RuRhPtAl3 [Amm2] ((001) plane strained biaxially by -1.5%) was studied in vdW-DF-cx, where its density of states within about 0.2 eV of the Fermi level equals 0.209 states/eV per atom. NiCuAl2 [Cm] was studied in GGA-PBEsol (remark: without LO-TO splitting), where its highest zone-center phonon frequency equals 374 cm-1. Within GGA-PBEsol, Y2Rh4Al3Ga [Amm2] is found to have a volume of 17.4 Å³/atom. Si3Te4 [R-3m] was studied in r²SCAN (remark: doubtful), where its density of states within about 0.2 eV of the Fermi level equals 0.390 states/eV per atom. Co2TaAl3 [Cmmm] was studied in PET-OMat-S (machine-learned potential), where its shear modulus (Hill average) equals 61.55 GPa, its Young's modulus (Hill average) equals 161.9 GPa, its Poisson's ratio (Hill average) equals 0.315, its longitudinal speed of sound in a polycrystal equals 5.456 km/s, its transverse speed of sound in a polycrystal equals 2.836 km/s and its elastic Debye temperature equals 394.6 K. Within r²SCAN, calcium monophosphide [P-6m2] is found to have a lattice constant a of 4.477 Å, a lattice constant c of 5.608 Å, a density of 2.424 g/cm³ and a mean distance to the nearest neighbour of 2.646 Å. boron monoselenide [P-3m1] was studied in rev-vdW-DF2, where its formation energy equals -0.15 eV/atom. Within HISS, Sn4SSe2Te [P4/mmm] is found to have a calculated band gap of 0.00 eV.